Simulation summary

GGA-PBEsol gives Ba2SrO3 (Immm) a formation energy from the elements of -2.65 eV atom⁻¹.

BLYP gives GaAlN2 (I-42d) (remark: doubtful: it includes the strain energy of another functional's geometry) a formation energy from the elements of -0.93 eV atom⁻¹.

r²SCAN predicts that HfNb2Al (P4/mmm) has a formation energy from the elements of -0.13 eV atom⁻¹.

r²SCAN gives TaPt2 (Immm) a formation energy from the elements of -0.80 eV atom⁻¹.